{"compound": "orthorhombic platinum monosilicide", "space_group": "Pnma", "system": "MnP structure with b < a < c, sheared on the (101) plane in the [010] direction, remaining stresses relaxed to zero", "method": "r²SCAN", "remark": "not checked against measurements; in r2SCAN the structure is unstable, or nearly so, even before it's strained; earlier instabilities weren't tested", "critical engineering shear strain at the stress peak [%]": 15.4}